| Formula | Space group | Case | Theory | Calculated band-gap energy [eV] |
|---|---|---|---|---|
| Hf2PtSe3STe2 | Cm | (001) biaxial strain, ε = +3% | M05 | 1.60 |